compound, symmetry, system, method, remark, result
O4Se3Yb4, C2/m, -, DFT (r2SCAN), -, average QTAIM charge of Yb 2.01 e; average QTAIM charge of O -1.40 e; average QTAIM charge of Se -0.81 e
VCuSb, P4/nmm, -, DFT (r2SCAN), "metallic, and in good metals electrons carry most of the heat", "ratio of bulk to shear moduli (K/G) 1.90; longitudinal speed of sound 4.48 km s⁻¹; vt 2.49 km s⁻¹; average acoustic velocity 2.78 km s⁻¹; ΘD 324 K; κL,min 0.81 W/m-K"
Au5Ca2Zn12, R-3m, -, DFT (r2SCAN), -, bandwidth of hyperbolic dispersion 0.00 eV; mean imaginary part of the interband dielectric function from 800 to 2500 nm 68
CsInK2P2, Ibam, -, r²SCAN+rVV10, -, calculated band-gap energy 0.99 eV
La3Si4, Cmcm, -, DFT (r2SCAN), -, occupation n_5d per La atom 2.2; DOS-weighted average of E − EF over occupied La 5d states -2.13 eV; occupation n_4f per La atom 0.2; DOS-weighted average of E − EF over occupied La 4f states -1.58 eV; occupation n_3p per Si atom 2.8; DOS-weighted average of E − EF over occupied Si 3p states -2.50 eV
AgS4Te2, C2/m, -, r²SCAN+rVV10, -, elastic constant C44 3.2 GPa; elastic constant C55 7.7 GPa; elastic constant C66 14.4 GPa; elastic constant C15 5.1 GPa; elastic constant C25 4.9 GPa; elastic constant C35 -0.3 GPa
C2EuO6Rb2, R-3m, -, DFT (r2SCAN), -, average QTAIM charge of Rb 0.87 e; average QTAIM charge of Eu 1.68 e; average QTAIM charge of C 2.34 e; average QTAIM charge of O -1.35 e
CaRh5Sb2, Immm, -, DFT (r2SCAN), -, volume per atom 18.3 Å^3/atom
Ag2Cs3F9In, P-3m1, -, DFT (r2SCAN), -, occupation n_5p per In atom 0.6; DOS-weighted average of E − EF over occupied In 5p states -5.45 eV; occupation n_2p per F atom 5.7; DOS-weighted average of E − EF over occupied F 2p states -3.78 eV
C8H5Mn2NO8, P-1, -, r²SCAN+rVV10, -, heat of formation -0.89 eV/atom
ordered Ba2.5Sr0.5Sb2, C2/m, 121Sb Mössbauer effect, r²SCAN+rVV10, -, site-averaged isomer shift δIS (rel. to InSb) 1.09 mm/s
Cl8HgK2Re, P2/m, -, r²SCAN+rVV10 shifted to the HSE06 gap, -, "refractive index (589 nm, 30° from c) 1.78; index of refraction for b-polarized light (589 nm) 1.86; n(589 nm) at 36° from the a axis 1.89"
La2Ni3PdSb4, P-4m2, 121Sb Mössbauer effect, DFT (r2SCAN), -, site-averaged isomer shift δIS (rel. to InSb) 1.14 mm/s
TaMnAl, Imma, -, DFT (r2SCAN), -, elastic constant C11 324 GPa; elastic constant C12 58.2 GPa; elastic constant C13 66.9 GPa; elastic constant C22 328 GPa; elastic constant C23 61.6 GPa; elastic constant C33 315 GPa
Cu5Ga, C2/m, -, DFT (r2SCAN), -, "bare conduction-electron plasma energy Ep 8.63 eV; minimum principal-axis bare plasma energy ħω_p,min 8.44 eV; lowest-energy plasmon 11.91 eV; quasi-static Q_LSPR (−ε1/ε2) at 633 nm 3.3; solar absorptance of an opaque sample 19 %; luminous transmittance of a 10 nm thick film 49 %"
C10H12O4, P2_1/c, -, r²SCAN+rVV10, -, heat of formation -0.35 eV/atom
C15H8OCl4, P1, -, r²SCAN+rVV10, -, average volume of carbon atoms by Bader partitioning 9.9 Å³; average volume of hydrogen atoms by Bader partitioning 6.3 Å³; average volume of oxygen atoms by Bader partitioning 17.9 Å³; average volume of chlorine atoms by Bader partitioning 28.7 Å³
Cu7P, Fm-3m, -, DFT (r2SCAN), -, density of states at the Fermi energy 0.26 per eV per atom
Sn6As2Se3S, C2/m, -, r²SCAN+rVV10, -, ρλ figure of merit along the worst transport axis 26.9 ×10⁻¹⁶ Ω m²
LaPuNBr3, C2/m, -, r²SCAN+rVV10, -, maximum spin moment within an atomic sphere 4.18 μB
MgCoO3, P-1, -, r²SCAN+U, -, B0 184 GPa
CoZn3, I4/mmm, -, DFT (r2SCAN), -, occupation n_3d per Co atom 8.1; DOS-weighted average of E − EF over occupied Co 3d states -1.85 eV; occupation n_3d per Zn atom 10; DOS-weighted average of E − EF over occupied Zn 3d states -7.73 eV
BiCrSe2, R-3m, -, hybrid DFT (HSE06), -, calculated band-gap energy 0.00 eV
Cl6CuK2V, C2, -, r²SCAN+U+rVV10, -, CB effective mass me* at 10° from the a* direction 1.1 m_e; electron effective mass along b 6.6 m_e; electron effective mass along a direction 10° from [001] 7.4 m_e